Crystal & Symmetry & System & Theory & Remark & Result \\
\hline
second transition state in the aqueous cleavage of the B-O bond of B(OH)2-OSi(OH)3 (a cluster model of borosilicate glass) by acid hydrolysis with H3O⁺ & - & 3 further explicit waters, etchant at 1 mol/L, associative path; at this point: H transfer & ωB97M-V/SMD//B3LYP-D4 & - & B-O Wiberg bond order (bond to the leaving group) 0.62; intrinsic atomic orbital charge on the central B 0.91 e; intrinsic atomic orbital charge on the leaving O -0.80 e \\
MoS$_2$ (monolayer) & - & one impact of a neutral 5 eV H atom, incident along the normal, on a line that passes 1.44 Å from S at the top and 1.89 Å from S at the top, slab at 0 K & r2SCAN molecular dynamics & not checked against measurements; one trajectory, not a mean & number of the slab's bonds left broken 0.00 \\
pristine Ru(0001) & - & surface Ru atom (bonded to 9 Ru, and to Cl and Ti of the adsorbate; 0.1 Å above the adsorbate-free surface's top heavy atom; one of 2 alike) beside the adsorbed product of the step TiCl3* → TiCl2* + Cl* (earlier: TiCl4 dissociates at its bond to Cl), adsorbate coverage of 0.99 per nm² & PBEsol ΔSCF on r2SCAN+rVV10 geometries & its lab check passed, but had no case like this; the product may have lower forms & core-level Ru 3d5/2 binding energy (from the Fermi level, calibrated to one measured line) 279.78 eV; core-level Ru 3d5/2 binding-energy shift (relative to the substrate's own line) -0.21 eV \\
S at the Cu/TiN coincidence phase boundary with (111) planes facing each other and Ti-terminated TiN & - & 1 solute per 0.66 nm², 4:3 surface unit cell match, twist angle 30°, TiN strain -2.4% and -2.4% & r²SCAN & not checked against measurements; an idealized interface, with no sites tried inside the TiN & segregation energy from a substitutional site in bulk Cu (negative if bound) (most stable site) -1.16 eV \\
CaSi2 & R-3m & Si vacancy & PBEsol + transition-state theory with r2SCAN vibrations & the same calculation in r2SCAN missed its lab check on diffusion in compounds; a lower path may exist; an unusually large prefactor, for which the harmonic approximation is untested & log10 of the defect's own diffusion coefficient in cm²/s at 300 °C (along c) -36.1 \\
CH$_3$CH$_2$C* → CH$_3$CHC* + H* on the Al-terminated Al$_3$Ti(110) surface & - & - & rev-vdW-DF2 & - & C-H distance in the transition state (breaking bond) 1.64 Å; magnitude of the transition state's imaginary frequency (rigid slab) 662 cm-1; net Bader charge on the adsorbate in the transition state -2.30 e; zero-point correction to the forward barrier -0.16 eV \\
hydrogen transfer to the surface (C$_2$H$_5$* → C$_2$H$_4$* + H*) on θ-CuAl$_2$(001) with Al termination and an initial O adatom density of 10.9 nm⁻² & - & 1.46 nm² surface supercell & r2SCAN+rVV10//rev-vdW-DF2 & the same calculation in rev-vdW-DF2 missed its lab check on clean surfaces' barriers; the surface itself rearranges; the layer rearranges into a higher form than its reference, and a lower one may exist; the layer has a lower arrangement that the search missed; may include a further rebuilding of the surface & reverse activation barrier from the separately adsorbed products 1.09 eV \\
pair of neutral Ru and Bi atoms in vacuum & - & lowest state found, V(r)/(Z_1Z_2e²/4πε_0r) & scalar-relativistic r2SCAN & not checked against measurements; lacks spin-orbit coupling, which matters here & screening function (2 Å apart) 5.25e-05; screening function (2.2 Å apart) -4.7e-05; screening function (2.4 Å apart) -8.54e-05 \\
pristine Cu(111) & - & surface Cu atom (bonded to 9 Cu, and to 2 C of the adsorbate; 0.1 Å above the adsorbate-free surface's top heavy atom) beside intact adsorbed hexafluoroacetylacetone (enol), adsorbate coverage of 1.14 per nm² & PBEsol ΔSCF on r2SCAN+rVV10 geometries & its lab check passed, but had no case like this & core-level Cu 2p3/2 binding energy (from the Fermi level, calibrated to one measured line) 932.82 eV; core-level Cu 2p3/2 binding-energy shift (relative to the substrate's own line) 0.01 eV \\
pyrrole adsorbed on fluorinated α-Al2O3(0001), with 15.3 bridging F per nm² & - & not dissociated, surface concentration 0.73E14 cm-2 & r2SCAN+rVV10 & - & shortest nonbonded distance from adsorbate C to surface Al 3.69 Å \\
Lu- and Nb-codoped o-HfO$_2$ (Pca2₁), Lu at 3.12% and Nb at 3.12% of the cation sublattice & - & cell and ions relaxed to zero stress, single Hf$_{30}$LuNbO$_{64}$ SQS cell & LDA & not checked against measurements & theoretical band gap (counting any defect levels) 3.11 eV \\
Y$_2$O$_3$ with an amorphous structure & - & reaction Y-O + HF → Y-F + H-O of one molecule with one Y-O bond, typical-bond average, N = 3 & rev-vdW-DF2 on r2SCAN+rVV10 geometries & the same calculation in r2SCAN+rVV10 missed its lab check on reaction energies; a learned potential made the glass; the search is unsure in glasses with a metal; at some sites the attacked bond doesn't fully break & reaction energy (from the free gas and the empty glass, negative if favourable) -0.86 eV \\
indium gallium oxide (amorphous, 1 In per 2 Ga) & - & O atom (bonded to 1 In and 2 Ga at 1.89 to 2.05 Å), pristine, quenched model 2 & LAK on r2SCAN geometries & such values missed their lab check; a learned potential made the glass & quadrupole coupling C_Q of ¹⁷O 4.63 MHz \\
solid Ga(C4H11N)(Me)Cl2 (C4H11N has SMILES CC(C)(C)N) & - & molecular crystal, space group P212121, 4 formula units per primitive cell, hypothetical packing copied from the Al analogue & PBE0-D4//rev-vdW-DF2 & the same calculation in rev-vdW-DF2 missed its lab check on differences between like compounds; melting and decomposition are ignored; this method overstates metal-organics' vapor pressures, on average over tenfold & log10 of the vapor pressure in Pa (25 °C) -2.8; log10 of the vapor pressure in Pa (100 °C) 1.0; log10 of the vapor pressure in Pa (150 °C) 2.8; log10 of the vapor pressure in Pa (200 °C) 4.2; sublimation temperature at a vapor pressure of 1 Torr 403 K \\
polar orthorhombic ZrO$_2$ with Ti substituting for 6.25% of the cations & - & epitaxially strained to the (111) plane of the polar phase at -3% biaxial strain, in its own lowest-energy orientation, single Zr$_{30}$Ti$_2$O$_{64}$ SQS & HSE06 on r2SCAN+rVV10 geometries & not checked against measurements & highest filled level relative to the polar Pca21 film's (aligned at the anions) 0.00 eV; lowest empty level relative to the polar Pca21 film's (aligned at the anions) 0.00 eV \\
gas-phase dissociative electron attachment e⁻ + Co(OMe)2 → Co(OMe) + OCH3⁻ & - & - & PBE0-D3(BJ)//ωB97X-D3(BJ) & not checked against measurements; a ground state's spin is unsure & thermochemical threshold energy at 0 K 2.37 eV \\
gaseous Ir(C5Me5)(CO)2⁻ & - & doublet, anion of: dicarbonyl(pentamethylcyclopentadienyl)iridium & ωB97X-D3(BJ) & the ion is at best metastable & shortest Ir-C distance (center to ligand) 1.814 Å; longest Ir-C distance (center to ligand) 2.587 Å; C-Ir-C angle 98 degrees; smallest C-Ir-C5Me5 angle 127 degrees; largest C-Ir-C5Me5 angle 135 degrees \\
B$_2$Zr & P6/mmm, #191 & H$_\text{i}$ diffusion, tunnelling ignored, direction of most rapid transport, along the (001) planes & r2SCAN + harmonic transition-state theory & not checked against measurements & log10 of the diffusivity in m²/s (100 °C) -13.2; log10 of the diffusivity in m²/s (400 °C) -10.2; log10 of the diffusivity in m²/s (800 °C) -8.8; activation energy of diffusion (Arrhenius slope at 400 °C) 0.50 eV; log10 of the diffusion prefactor D0 in m²/s (400 °C) -6.5 \\
Cl-terminated Si(100)-(2×1) (one Cl per dimer atom) & - & etch step (*Si)2(*SiCl)SiCl + HF(g) → (*Si)2(*SiCl)SiF + HCl(g) (HF replacing Cl), 1.18 nm² supercell & transition-state theory on rev-vdW-DF2//r2SCAN+rVV10 & r2SCAN+rVV10 missed its lab check on barriers & log10 of the rate of crossing the barrier in s⁻¹ (from the gas at 1 Torr, per free site, 25 °C) -9.6; log10 of the rate of crossing the barrier in s⁻¹ (from the gas at 1 Torr, per free site, 250 °C) -4.2; log10 of the rate of crossing the barrier in s⁻¹ (from the gas at 1 Torr, per free site, 600 °C) -1.2; log10 of the rate constant of crossing the barrier in s⁻¹ (from the adsorbed state, 25 °C) -3.6 \\
zinc blende Ga0.75Sc0.25N with Al on 33.3% of the cation sites & - & stress-free, one quasi-random Ga20Al16Sc12N48 cell & LDA & - & lattice constant a 4.505 Å \\
HNMe2 adsorbed on amorphous Si2N2O with 1.7 NH2, 3.4 OH and 3.4 NH per nm² & - & coverage 0.85 per nm², intact & HSE06-D3//r2SCAN+rVV10 & not checked against measurements; one small patch, and a learned potential made the glass; the surface is metastable, as it has a lower form & adsorption energy (negative if bound) -0.79 eV \\
amorphous mixed oxide of indium, gallium and zinc in the atomic proportions 2:1:1 & - & O atom (bonded to 4 In; 3.68 Å from the defect) at an O vacancy (charge 0; the missing O was bonded to 3 In and 1 Ga; nearest metals In at 1.8 Å, Ga at 1.9 Å, In at 2.6 Å, In at 3.4 Å and In at 3.6 Å) & HSE06 on r2SCAN geometries & such values missed their lab check; a learned potential made the glass & quadrupole coupling C_Q of ¹⁷O -1.70 MHz \\
diamond (C) & - & substitutional Be atom (Be$_\text{C}$), lowest-energy configuration for each charge state & r²SCAN & - & transition level above valence band (-1/-2) 1.84 eV; pressure coefficient of the transition level's height above the valence band (-1/-2) 0 meV/GPa; pressure coefficient of the transition level's depth below the conduction band (-1/-2) 5 meV/GPa \\
wurtzite BeO with Mg on 16.7% of the cation sites & - & stress-free, one quasi-random Be40Mg8O48 cell & r2SCAN+rVV10 & - & density 3.039 g/cm³; effective polar phonon frequency (perpendicular to c) 646 cm-1; effective polar phonon frequency (along c) 586 cm-1 \\
an extra Co atom in amorphous Si3N4 & - & charge +2, Fermi level at mid-gap, mean over cells' lowest sites & HSE06 on r2SCAN geometries & not checked against measurements; a learned potential made the glass; the guest binds to a flaw of the glass in some cells & solution energy (against a free Co atom) -2.07 eV \\
a shorted capacitor of wurtzite Al0.67Sc0.33N (0001) between Ta(111) electrodes & - & 8 cation planes thick, ordered alloy with zigzag chains of the rarer cation, bcc Ta strained to fit the film, single domain, planes counted from the interface that the polarization points away from & r2SCAN+rVV10 & not checked against measurements; the electrode is strained by up to 5.3%; an electrode reconstructed; an interface reacted & density of states at the Fermi level in cation plane 1 0.035 per eV per cation; density of states at the Fermi level in cation plane 2 0.0037 per eV per cation; density of states at the Fermi level in cation plane 3 0.00067 per eV per cation; density of states at the Fermi level in cation plane 4 0.00014 per eV per cation; density of states at the Fermi level in cation plane 5 0.00041 per eV per cation; density of states at the Fermi level in cation plane 6 0.0019 per eV per cation \\
the gas-phase dissociation Ni(OH)⁻ → Ni + OH⁻ & - & - & ωB97M-V//ωB97X-D3(BJ) & not checked against measurements; the double hybrid and the other functionals disagree; a ground state's spin is unsure & dissociation energy at 0 K 2.72 eV \\
pair of neutral Tc and I atoms in vacuum & - & collision: head-on, energy: CM frame, electronic state: lowest found & scalar-relativistic PBE0 & not checked against measurements & distance of closest approach (at 1000 eV) 0.712 Å; distance of closest approach (at 3000 eV) 0.512 Å \\
monoclinic HfO$_2$ & - & Sn atom occupying a Hf lattice site (Sn$_\text{Hf}$), charge +1, spin 1/2, about C1 symmetry, nucleus: Sn with 7 O at 2.03 to 2.33 Å, part of the defect, 2.16 Å from the atom with the most spin & DD-PBE0 on HSE06 geometries & the isotropic part lacks core polarization & isotropic ¹¹⁹Sn hyperfine coupling a 125 MHz; axial ¹¹⁹Sn hyperfine coupling b (A∥ = a + 2b) 4.82 MHz \\
gaseous GaCl(NH3) & - & name: amminechlorogallium & r2SCAN-D4//ωB97X-D3(BJ) & not checked against measurements & vertical ionization energy 8.62 eV; adiabatic ionization energy 7.96 eV \\
gaseous Ir(EtCp)(C2H4)2 & - & - & PBE0-D3(BJ) & - & dipole moment 1.93 D; HOMO energy -5.84 eV; theoretical HOMO-LUMO gap 5.65 eV; zero-point energy 657.8 kJ/mol; standard entropy at 298 K 480 J/(mol K); harmonic wavenumber of the strongest infrared band 3116 cm-1 \\
amorphous In-Ga-Zn oxide (In:Ga:Zn = 1:3:2) & - & O atom (bonded to 2 Ga and 2 Zn; 2.97 Å from the defect) at an O vacancy holding one H (charge +1; as H on metal; the missing O was bonded to 1 In, 1 Ga and 2 Zn; nearest metals Ga at 1.8 Å, Zn at 1.9 Å, In at 2.4 Å, Zn at 2.6 Å and Ga at 3.6 Å) & r²SCAN & such values missed their lab check; a learned potential made the glass & quadrupole coupling C_Q of ¹⁷O -2.61 MHz; field-gradient asymmetry η 0.33 \\